Relaxed structures from a DFT study of Os on Ga's site in GaP (F-43m)

They can include metastable forms, forms that only their symmetry keeps from distorting, and reference structures, such as a clean host or a free molecule. Many lattices were held, and may come from another functional. Learned potentials proposed many of the starting structures, and made any amorphous part.

A supercell with the defect (107 Ga, 1 Os and 108 P atoms, charge +1), relaxed in r2SCAN:
216
Lattice="0 0 16.3558 0 16.3559 0 -16.3559 0 0" pbc="T T T"
Ga -10.895 0 0
Ga -5.461 0 0
Ga -8.178 2.727 0
Ga -2.727 2.728 0.026
Ga -5.447 5.447 0.003
Ga 0 5.461 0
Ga -13.628 8.178 0
Ga -8.178 8.177 -0.001
Ga -2.727 8.178 0
Ga -10.908 10.908 0.003
Ga 0 10.894 0
Ga -13.629 13.628 0.025
Ga -8.178 13.629 0
Os -16.351 16.353 0.007
P -15.044 1.313 1.311
P -1.313 15.046 1.311
P -9.539 1.363 1.363
P -4.098 1.364 1.363
P -12.278 4.078 1.365
P -6.816 4.089 1.362
P -1.364 4.098 1.363
P -14.993 6.817 1.363
P -9.545 6.811 1.362
P -4.089 6.816 1.362
P -12.267 9.541 1.363
P -6.811 9.545 1.362
P -1.363 9.539 1.363
P -14.993 12.259 1.363
P -9.541 12.267 1.363
P -4.078 12.278 1.365
P -12.259 14.992 1.363
P -6.817 14.993 1.363
Ga -8.178 0 2.727
Ga -2.73 0.027 2.728
Ga -10.903 2.724 2.724
Ga -5.459 2.732 2.732
Ga -0.027 2.729 2.728
Ga -13.632 5.454 2.724
Ga -8.179 5.453 2.726
Ga -2.732 5.459 2.732
Ga -10.903 8.177 2.726
Ga -5.453 8.179 2.726
Ga 0 8.178 2.727
Ga -13.624 10.898 2.732
Ga -8.177 10.903 2.726
Ga -2.724 10.902 2.724
Ga -16.331 13.627 2.728
Ga -10.898 13.624 2.731
Ga -5.454 13.632 2.724
Ga -13.626 16.33 2.729
P -12.278 1.364 4.078
P -6.816 1.362 4.089
P -1.364 1.363 4.098
P -14.991 4.078 4.078
P -9.543 4.087 4.088
P -4.09 4.09 4.09
P -12.268 6.813 4.088
P -6.816 6.815 4.089
P -1.362 6.816 4.089
P -14.993 9.541 4.089
P -9.541 9.541 4.088
P -4.088 9.543 4.088
P -12.266 12.266 4.09
P -6.813 12.268 4.088
P -1.365 12.278 4.078
P -14.993 14.993 4.098
P -9.541 14.993 4.089
P -4.078 14.991 4.078
Ga -5.447 0.004 5.448
Ga -0.004 5.447 5.448
Ga -16.353 10.908 5.448
Ga -10.908 16.352 5.448
Ga 0 -0.001 5.461
Ga -13.632 2.724 5.453
Ga -8.179 2.726 5.453
Ga -2.732 2.732 5.459
Ga -10.904 5.452 5.452
Ga -5.454 5.454 5.454
Ga -13.63 8.177 5.453
Ga -8.178 8.178 5.452
Ga -2.726 8.179 5.453
Ga -10.902 10.902 5.454
Ga -5.452 10.904 5.452
Ga -13.624 13.624 5.458
Ga -8.177 13.63 5.453
Ga -2.724 13.631 5.453
P -14.993 1.363 6.817
P -9.545 1.361 6.811
P -4.089 1.363 6.816
P -12.268 4.087 6.813
P -6.816 4.088 6.816
P -1.363 4.089 6.816
P -14.994 6.811 6.811
P -9.542 6.815 6.814
P -4.088 6.815 6.816
P -12.268 9.541 6.815
P -6.815 9.541 6.814
P -1.361 9.544 6.811
P -14.993 12.267 6.816
P -9.541 12.268 6.815
P -4.088 12.268 6.813
P -12.267 14.993 6.815
P -6.811 14.994 6.811
P -1.363 14.993 6.817
Ga -13.629 0 8.178
Ga -8.178 0.001 8.178
Ga -2.727 0 8.178
Ga -10.903 2.726 8.177
Ga -5.453 2.726 8.18
Ga 0 2.727 8.178
Ga -13.63 5.453 8.177
Ga -8.178 5.453 8.178
Ga -2.726 5.453 8.18
Ga -10.903 8.178 8.178
Ga -5.453 8.178 8.178
Ga -0.001 8.177 8.178
Ga -13.63 10.903 8.179
Ga -8.178 10.904 8.178
Ga -2.726 10.903 8.177
Ga -10.903 13.63 8.179
Ga -5.453 13.63 8.177
Ga 0 13.628 8.178
P -12.267 1.362 9.54
P -6.811 1.361 9.545
P -1.363 1.364 9.539
P -14.993 4.089 9.54
P -9.54 4.088 9.54
P -4.087 4.087 9.543
P -12.267 6.816 9.54
P -6.815 6.814 9.541
P -1.361 6.811 9.545
P -14.994 9.545 9.544
P -9.541 9.542 9.541
P -4.088 9.54 9.54
P -12.268 12.269 9.543
P -6.816 12.267 9.541
P -1.363 12.266 9.54
P -14.993 14.993 9.539
P -9.545 14.994 9.545
P -4.089 14.993 9.54
Ga -10.908 0.004 10.908
Ga 0 0 10.895
Ga -13.624 2.732 10.897
Ga -8.176 2.726 10.903
Ga -2.724 2.724 10.904
Ga -16.353 5.447 10.909
Ga -10.902 5.454 10.902
Ga -5.452 5.452 10.904
Ga -13.63 8.179 10.903
Ga -8.178 8.178 10.903
Ga -2.726 8.176 10.903
Ga -10.904 10.904 10.904
Ga -5.454 10.902 10.902
Ga -0.004 10.908 10.908
Ga -13.632 13.632 10.902
Ga -8.179 13.63 10.903
Ga -2.732 13.624 10.897
Ga -5.446 16.353 10.909
P -14.993 1.364 12.258
P -9.54 1.362 12.267
P -4.076 1.364 12.28
P -12.266 4.09 12.266
P -6.812 4.087 12.269
P -1.364 4.077 12.28
P -14.993 6.816 12.267
P -9.54 6.816 12.268
P -4.087 6.812 12.268
P -12.268 9.543 12.268
P -6.815 9.54 12.268
P -1.363 9.54 12.267
P -14.991 12.278 12.278
P -9.543 12.269 12.268
P -4.09 12.266 12.266
P -12.278 14.992 12.278
P -6.815 14.994 12.267
P -1.363 14.992 12.258
Ga -13.628 0.027 13.627
Ga -8.177 0 13.629
Ga -16.33 2.727 13.629
Ga -10.897 2.732 13.624
Ga -5.452 2.724 13.632
Ga -13.624 5.459 13.623
Ga -8.176 5.453 13.629
Ga -2.724 5.452 13.632
Ga -10.903 8.179 13.629
Ga -5.453 8.176 13.63
Ga 0 8.178 13.629
Ga -13.631 10.903 13.632
Ga -8.179 10.903 13.63
Ga -2.732 10.897 13.624
Ga -10.903 13.632 13.632
Ga -5.459 13.624 13.624
Ga -0.027 13.627 13.627
Ga -2.725 16.329 13.63
P -12.258 1.363 14.992
P -6.817 1.363 14.993
P -14.992 4.098 14.992
P -9.54 4.089 14.993
P -4.076 4.077 14.992
P -12.267 6.816 14.993
P -6.811 6.811 14.994
P -1.363 6.817 14.993
P -14.992 9.539 14.992
P -9.545 9.545 14.995
P -4.089 9.54 14.993
P -12.278 12.278 14.991
P -6.816 12.267 14.993
P -1.363 12.257 14.992
P -15.048 15.047 15.044
P -9.539 14.993 14.992
P -4.098 14.992 14.993
P -1.304 1.307 15.053
Ga -13.627 2.729 16.328
Ga -2.728 13.626 16.328
Ga -10.908 5.448 16.352
Ga -5.448 10.908 16.352
